DFT results

crystal & symmetry & system & functional & remark & result \\
\hline
Si-I & - & Ti interstitial ($\mathrm{Ti_{i}}$), charge +1, spin 3/2, about Td symmetry, nucleus: Si with 4 Si at 2.36 Å, 6.1 Å from the atom with the most spin, mean of 24 alike & PBEsol on HSE06 geometries & - & ∫(ρ↑ − ρ↓) dV over the atom's Voronoi cell 0.010 electrons \\
zinc-blende AlAs & F-43m & Fe on Al's site, neutral, 5 unpaired electrons, 1e20 defects/cm³ & HSE06 (partly with r²SCAN force constants) + T-matrix and Boltzmann transport & the same calculation in r2SCAN missed its lab check; leaves out scattering by the defect's spin or reorientation & phonon thermal conductivity degradation (T = 300 K) 48 %; defect contribution to the thermal resistivity at room temperature 9.3 m K/kW \\
bare W(110) & - & ordered monolayer of the alkyne C20H38 (R-C≡CH → RCC* + ½ H2, R = octadecyl), 3.54 molecules per nm², 1 per cell & r²SCAN+rVV10 on rev-vdW-DF2 geometries & this kind of calculation missed its lab check; such changes were mostly too negative & work function shift relative to the uncoated surface -1.19 eV \\
amorphous Al$_2$O$_3$ surface with an OH density of 7.2 nm⁻² & - & reaction [C6H13S]* + Mo(CO)6 → [C6H13S]Mo(CO)5* + CO at a full inhibitor layer of hexanethiol (bound by HexSH + OH* → C6H13S* + H2O; 4.5 per nm²), 1.11 nm² slab cell, gas phase at 10 Pa & transition-state theory on HSE06-D3(BJ)//r²SCAN+rVV10 & not checked against measurements; from a constrained structure, not a true saddle; one patch of a glass that a learned potential made; the slab has a lower form; with estimated vibrations & activation energy of the reaction from the adsorbed state, from the local Arrhenius slope at 250 °C 3.25 eV; base-10 logarithm of the unimolecular rate constant from the adsorbed state in s⁻¹ at 250 °C -19.0; log10 of the rate constant of the reverse reaction in s⁻¹ at 250 °C -2.1; decadic logarithm of the reaction probability per incident molecule at 250 °C -31.8 \\
Y$_5$Si$_3$C & P6$_3$/mcm, hexagonal & DFT-r2SCAN optimised crystal structure & LAK & - & ρ₀λ product along a (constant mean free path approximation) 70.9 ×10⁻¹⁶ Ω m²; ρ₀λ product along c (constant mean free path approximation) 15.3 ×10⁻¹⁶ Ω m²; ρ$_{0λ}$ from the directionally averaged conductivity in the constant-mean-free-path approximation 32.0 ×10⁻¹⁶ Ω m² \\
OH-terminated amorphous InGaZnO$_4$ (6.9 OH nm⁻²) & - & C atom (bonded to 3 H and Si; one of 3 alike) of intact adsorbed SiMe3Cl, areal coverage of 0.86 per square nanometer & HSE06 ΔSCF on r²SCAN+rVV10 geometries & its lab check passed, but had no case like this; one small patch, and a learned potential made the glass; the surface is metastable, as it has a lower form; partly dissociated, with a bond stretched by over 18%; at best metastable, as a reacted form is lower & BE(C 1s) relative to E$_{vac}$ of the surface prior to adsorption (single-line experimental calibration) 288.81 eV \\
the aqueous cleavage of the Si-N bond of Si(NH2)2F-NH2 (a cluster model of silicon nitride) by HF & - & 3 further explicit waters, etchant at 1 mol/L, associative path & ωB97M-V/SMD//B3LYP-D4 & this method missed its lab check & electronic energy of the pre-reaction complex with respect to the separated reactants -46.5 kJ/mol; electronic energy of TS1 (Si–F bond formation) relative to the isolated reactants -37.2 kJ/mol; E$_{el}$(INT1, adduct) − E$_{el}$(separated reactants) -124.3 kJ/mol; E$_{elec}$ rel. to isolated reactants (2nd intermediate, adduct) -124.4 kJ/mol; TS2 electronic energy (Si-N bond breaks, vs. free reactants) -78.1 kJ/mol; electronic energy of the product complex relative to the isolated reactants -204.1 kJ/mol \\
the gas-phase reaction Y(MeCp)3 + HF → Y(MeCp)2F + MeCpH & - & - & transition-state theory on r²SCAN-D4//ωB97M-V & not checked against measurements; the reactants first form a complex; the barrier from the reactants' complex may be much higher; at the collision or kT/h limit & log10 k$_{eff}$ (s⁻¹) per molecule at 100 Pa co-reactant pressure and 200 °C 6.9; log10 k$_{eff}$ (s⁻¹) per molecule at 100 Pa co-reactant pressure and 300 °C 6.9; log10 k$_{eff}$ (s⁻¹) per molecule at 100 Pa co-reactant pressure and 400 °C 6.9 \\
amorphous In-Ga-Zn oxide (In:Ga:Zn = 1:4:1) & - & O vacancy holding one H (charge 0; as H on metal; the missing O was bonded to 2 Ga and 1 Zn; nearest metals Ga at 1.8 Å, Ga at 2.0 Å, Zn at 2.1 Å, Ga at 2.9 Å and Ga at 3.6 Å) & LAK on r²SCAN geometries & not checked against measurements; a learned potential made the glass; it may ionize in a larger cell; this form is never the stable one in HSE06 & standard deviation of the full EPR spectrum due to In, Ga and H hyperfine splittings 161.3 mT; standard deviation of the full EPR spectrum due to In, Ga and H hyperfine splittings excluding the largest-contributing nucleus 17.3 mT; spin-density participation ratio normalised to a cell of about 170 atoms 0.024 \\
wurtzite AlN alloyed with Ca and Si at 8.33% and 8.33% of the cation sites, respectively & - & (0001) film, -1% biaxial strain, one Al$_{40}$Ca$_4$Si$_4$N$_{48}$ SQS & r²SCAN+rVV10 & - & V/N$_{cation}$ 21.21 Å^3; ratio of lattice constants c/a 1.630; mean dimensionless internal parameter, u 0.3787; in-plane film stress, averaged over the two in-plane directions (tensile > 0) -4.3 GPa \\
aqueous [Mn(OH)4(H2O)2]⁻ & - & octahedral, quintet & B3LYP-D4/C-PCM with no outer waters & a structure keeps a stray imaginary mode & internuclear distance between the most positively charged H and the O bonded to it 0.970 angstrom; ZPE correction 256.8 kJ/mol; coordination number of Mn 6 \\
the reaction CH3N(C)CHCH2* → CH3N(C)CHCH* + H* on Al/Co-terminated CoAl(110) & - & - & rev-vdW-DF2 & not checked against measurements; the program warned about an electronic state & reaction energy relative to isolated adsorbed species, without coadsorbate interactions -0.86 eV \\
Ba-doped, O-deficient tetragonal HfO$_2$ (P42/nmc) with Ba on 3.12% of cation sites and compensating vacancies on 1.56% of O sites & - & polar-phase (111) in-plane lattice, ε$_∥$ = 0%, this phase in its lowest-energy epitaxial orientation, single quasirandom Hf$_{31}$BaO$_{63}$ supercell & DFT (LDA) & not checked against measurements; the tetragonal cell is distorted, and is tetragonal only on average & shortest axis of the pseudocubic unit cell 5.046 angstrom; intermediate pseudocubic lattice constant 5.052 angstrom; largest of the three pseudocubic cell lengths 5.069 angstrom \\
In$_2$O$_3$ (amorphous) & - & O atom (bonded to 4 In; 3.22 Å from the defect) at interstitial H (charge -1; as H on metal; nearest metals In at 1.8 Å, In at 2.0 Å, In at 2.8 Å, In at 3.2 Å and In at 3.3 Å) & DFT-r2SCAN & not checked against measurements; a learned potential made the glass; usually not the lowest form at this charge; without the cell's charged background, about 0.2 eV higher per unit of positive charge; with the core hole its sign may differ & initial-state chemical shift of the O 1s binding energy from its mean in the defect-free film 0.17 eV; initial-state O 1s core-level binding energy shift relative to the same atom in the defect-free structure 0.04 eV \\
Hf(OH)$_3$–OY(OH)$_2$(H$_2$O) in an aqueous environment & - & reactant state, dash marks the bond to be attacked & B3LYP-D4/C-PCM & - & length of the Hf–O bond to the leaving group 1.913 angstrom \\
gas-phase dissociative ionization e⁻ + ReO2(OMe) → ReO2⁺ + OCH3 + 2 e⁻ & - & - & B2GP-PLYP-D3(BJ)//ωB97X-D3(BJ) & not checked against measurements; a ground state's spin is unsure & 0 K thermochemical threshold energy 14.01 eV \\
gas-phase protolysis Ru(CH3)Cp(CO)2 + HCl → RuCpCl(CO)2 + CH4 & - & - & ωB97X-D3(BJ) & - & Ru–C bond distance (reacting bond, first reactant) 2.12 angstrom; Mayer bond index for the Ru-C bond that reacts in the first reactant 0.94; Hirshfeld stockholder charge of the first reactant's ruthenium atom 0.33 e; H–Cl interatomic distance for the bond undergoing reaction in the second reactant 1.28 angstrom; Mayer bond index for the H-Cl bond that reacts in the second reactant 0.99 \\
2H-MoS$_2$ & P6$_3$/mmc, hexagonal & substitutional Er impurity at the Mo site ($\mathrm{Er_{Mo}}$) & r²SCAN+rVV10 with HSE06 band edges & the carriers may be the host's own; this method missed its lab check; 4f levels left out & (-/0) acceptor level above the valence band 0.17 eV; (-/0) acceptor level below the conduction band 1.31 eV; (2-/-) double acceptor level above the valence band 0.92 eV; (2-/-) double acceptor level below the conduction band 0.56 eV \\
amorphous Si2N2O with 1.7 NH2, 3.4 OH and 3.4 NH per nm² & - & etch step (*NH)(*O)SiF2 + H2O(g) → (*O)SiF2(OH) + *NH2 (H2O breaking the Si-N back bond; once the site has reacted with 1 HF), at the Si that starts bonded to F at 1.58, F at 1.60, O at 1.62 and N at 1.68 Å, whose 1.68 Å bond breaks, 1.18 nm² cell & rev-vdW-DF2//r²SCAN+rVV10 & not checked against measurements; one patch of a glass that a learned potential made; one site of one small amorphous model; the surface is metastable, as it has a lower form & E$_{ads}$ of the reactant (negative if bound) -0.58 eV; relative energy of the product at the best site found (separated reactants as zero) 0.60 eV \\
non-crystalline In–Ga–Zn oxide with [In]:[Ga]:[Zn] = 2:2:1 & - & O atom (bonded to 1 In, 1 Ga and 2 Zn; 3.36 Å from the defect) at interstitial H (charge -1; as a hydroxyl; nearest metals In at 2.6 Å, In at 2.6 Å, In at 2.8 Å, Zn at 3.1 Å and In at 3.2 Å) & HSE06 on r²SCAN geometries & such values missed their lab check; a learned potential made the glass; metals trap two of the electrons, and in HSE06 such forms are almost never as stable as charge +1; includes a lasting rearrangement of the glass & ¹⁷O QCC (C_Q) 3.11 MHz \\
polar orthorhombic (Pca21) ZrO2 with Dy on 18.8% of the cation sites and compensating vacancies on 4.69% of the O sites & - & stress-free, one quasi-random Zr26Dy6O61 cell, single domain, axis 1 the long one and 3 along the polarization as counted from fluorite & r²SCAN+rVV10 & not checked against measurements; the polar phase is strongly distorted; a more distorted form of the stress-free polar phase is lower & piezoelectric coefficient d$_{33}$ -0.9 pm/V; piezoelectric coefficient d$_{31}$ 3.9 pm/V; piezoelectric coefficient d$_{32}$ -1.9 pm/V; piezoelectric coefficient d$_{15}$ 4.7 pm/V; piezoelectric coefficient d$_{24}$ 13.2 pm/V; effective piezoelectric coefficient d33,f of a clamped film along c -0.58 pm/V \\
Ta(C$_2$H$_5$)I$_4$ adspecies on the Al termination of Al$_3$Ta(110) & - & - & rev-vdW-DF2 & this method missed its lab check & formation energy relative to Ta(s), CH$_4$(g), HI(g) and H$_2$(g) -3.59 eV \\
Co$_3$(CO)$_9$Se(s) & - & P-1 phase, molecular solid, 2 formula units in each primitive cell & r²SCAN-D4//rev-vdW-DF2 & the same calculation in rev-vdW-DF2 missed its lab check on differences between like compounds & vibrationless sublimation energy Δ$_{sub}$E at 0 K 101.1 kJ/mol; enthalpy of sublimation at 298 K, estimated as the static sublimation energy minus 2RT 96.1 kJ/mol; DFT-D4 dispersion term in the electronic sublimation energy 66.2 kJ/mol \\
gas-phase reaction WCl5(NMe2) → WCl5 + NMe2 & - & - & a collision-limit estimate on PBE0-D3(BJ) & not checked against measurements; spin-orbit coupling is treated only roughly & log10 of an upper bound on the high-pressure rate constant in s⁻¹ at 200 °C -2.4; log10 of an upper bound on the high-pressure rate constant in s⁻¹ at 300 °C 1.3; log10 of an upper bound on the high-pressure rate constant in s⁻¹ at 400 °C 4.0 \\
Si-site-doped SiGe (F-43m) with 3.7×10²⁰ Bi atoms per cm³ (1.56% of that sublattice) & - & ordered alloy phase, periodic dopants in the neutral charge state, undoped r2SCAN lattice vectors, spin-orbit effects omitted & HSE06 on r²SCAN geometries & not checked against measurements & position of the L conduction-band minimum relative to E$_c$ before doping 0.427 eV; doping shift ΔE$_L$ − ΔE$_c$ of the CB valley at L relative to the band edge -0.012 eV \\
the gas-phase reaction AgCl(NH3) → AgCl + NH3 & - & - & a collision-limit estimate on r²SCAN-D4//PBE0-D3(BJ) & not checked against measurements & log10 of an upper bound on the high-pressure rate constant in s⁻¹ at 200 °C 2.4; log10 of an upper bound on the high-pressure rate constant in s⁻¹ at 300 °C 4.9; log10 of an upper bound on the high-pressure rate constant in s⁻¹ at 400 °C 6.7 \\
zinc-blende SiC & - & He interstitial migration, path: the lowest for long-range travel, charge 0 & DFT-HSE06 & not checked against measurements & minimum eigenvalue of ΔP$_{ij}$ = P$_{ij}$(saddle) − ⟨P$_{ij}$(ground state)⟩, averaged over orientations, P being the elastic dipole tensor (positive for expansion) -6.0 eV; intermediate principal value of the saddle-point elastic dipole tensor relative to the orientation-averaged ground state (positive = expansive) 6.9 eV; largest principal value of the saddle-point elastic dipole tensor relative to the orientationally averaged ground-state dipole tensor (positive for lattice expansion) 6.9 eV \\
hydroxylated m-ZrO$_2$(-111) with 4.5 bridging OH/nm² & - & reaction [C5H7O2]* + MoO2Cl2 → Cl* + [C5H7O2]MoO2Cl* at a full inhibitor layer of acetylacetone (enol) (bound by Hacac + OH* → C5H7O2* + H2O; 3.0 per nm²), slab cell with a surface area of 1.33 nm² & rev-vdW-DF2//r²SCAN+rVV10 & not checked against measurements; an unconfirmed saddle & saddle-point energy relative to the isolated reactants 0.44 eV; ΔE‡ (from the adsorbed state) 0.90 eV \\
gas-phase dissociation AsMe2(NHMe) → AsMe(NHMe) + CH3 & - & - & r²SCAN-D4//ωB97X-D3(BJ) & not checked against measurements & 0 K bond dissociation energy 2.34 eV \\
WC & P-6m2, hexagonal & slip on (01-10) with slip vector [0001] & RPBE on r²SCAN geometries & not checked against measurements & unstable stacking-fault energy, relaxed only along the normal 2801 mJ/m² \\
hydrogen interstitial near the heterointerface of an amorphous SiO$_2$ film on amorphous InGaZnO$_4$ & - & on the a-SiO$_2$ side, 0.3 Å from interface 2, bonds: 1 O at charge +1, 1 In and 1 Zn at charge -1 & DFT-HSE06 & one site in one model; the H stays a proton, with its electrons on the stack's own atoms; a charge may be bound only by the small cell; its depth differs with its charge; this method missed its lab check & effective Hubbard correlation energy U of the defect at charge 0 -0.08 eV \\
clean ruthenium (0001) surface & - & tetrakis(dimethylamido)hafnium adsorbed on a full inhibitor layer of acetylacetone (enol) (bound by Hacac → C5H7O2* + ½ H2; 2.5 per nm²), slab cell with a surface area of 1.57 nm² & transition-state theory on r²SCAN+rVV10 & not checked against measurements; with estimated vibrations & activation energy for molecular desorption from the Arrhenius equation at 250 °C 0.87 eV; log10 of the pre-exponential for desorption of the adsorbed molecule without reaction, in s⁻¹, at 250 °C 19.1; log10 of the first-order rate constant for molecular desorption in s⁻¹ at 150 °C 8.7; log10 of the first-order rate constant for molecular desorption in s⁻¹ at 250 °C 10.7; log10 of the first-order rate constant for molecular desorption in s⁻¹ at 350 °C 12.1 \\